Calculated properties

* IrPdGe (P4/nmm), (100) face, slab thickness = 5.8 Å: PBEsol density of states within about 0.2 eV of the Fermi level 0.827 states/eV per atom
* InAl4PAs4 (Cm), Se(P), 1 out of 5: r2SCAN lattice constant a 13.41 Å, lattice constant b 4.052 Å, lattice constant c 9.933 Å, mean distance from the doped site to its 4 nearest neighbours 2.602 Å, change in volume per atom 0.425 %
* Sr3In4Ge2 (C2/m), (010) face, slab thickness = 4.6 Å: r2SCAN surface energy 0.73 J/m2
* Ga3Al2As3Sb2 (Imm2), neutral As(i), cell size N_atoms = 30: optB86b-vdW calculated gap between filled and empty levels 0.000 eV
* BiTe2Cl4 (P-1): HSE06+D3 calculated band gap 1.81 eV
* EuGa4 (I4/mmm), (100) surface, 6.5 Å film: PBEsol (remark: doubtful) density of states within about 0.2 eV of the Fermi level 1.085 states/eV per atom, spin polarisation near the Fermi level 47.80 %
* V2Sn2S3Se5 (Cm): PET-OMat-S (machine-learned potential) (remark: doubtful: it includes the strain energy of another functional's geometry) energy of formation -0.51 eV/atom
* Pt3Ag3Te8 (R-3m), neutral Te(Ag) (6-fold site), supercell size: 28 atoms, reference: pure elements: r²SCAN+D3(BJ)-ATM (remark: doubtful) defect formation energy 0.50 eV
* BaCa (P4/nmm), (100) surface, 9.3 Å film: LDA work function 1.11 eV
* NpS2 (P4/nmm): PBEsol net moment 1.17 μB/atom
* monoclinic strontium orthosilicate, In(Si), 1 out of 4: PBEsol+D3 net spin moment of the cell 1 μB, largest spin moment on one atom 0.466 μB
* Ba2Au2Sn (C2/m): r2SCAN volume 30.5 Å³/atom
* Fe5As (Cmmm), (010) face, slab thickness = 5.9 Å: r2SCAN density of states within about 0.2 eV of the Fermi level 0.741 states/eV per atom, spin polarisation near the Fermi level -35.96 %, largest spin moment on one atom 3.135 μB
* AgBS2 (C2/c), (001) face, slab thickness = 4.6 Å: r2SCAN ionization energy 6.34 eV
* La2S3 (C2/m), (010) surface, 12.6 Å film: PBEsol calculated smallest direct gap 2.298 eV; vs experimental value: bulk La2S3 (γ, Th3P4-defect structure, I-43d): optical gap = 2.9 eV
* ordered Ga0.8Al0.2Sb (I-4m2), neutral Sb(Al), supercell size: 50 atoms, reference: pure elements: HSE06 (remark: doubtful: it includes the strain energy of another functional's geometry) defect formation energy 2.30 eV